DFT (PBEsol) run on PdCo3Ni3 (space group R3m) finished: DOS within ~0.2 eV of E_F = 1.139 states/eV per atom, spin polarisation near the Fermi level = -70.45 %, maximum site-projected spin moment = 1.798 Bohr magnetons
DFT (PBEsol) run on PbO₂ (space group Pnma), +3% uniaxial strain parallel to [010] finished: calculated E_gap = 0.0 eV; vs measured: unstrained PbO2 (β, P42/mnm): optical gap 1.7 eV
HSE06 hybrid DFT run on Y₃Sc₂Ga₂N₇ (space group I4/mmm) finished: calculated minimum direct band gap = 1.252 eV
LAK run on TiCo₅ (space group F4̄3m) (remark: doubtful) finished: calculated E_gap = 0.0 eV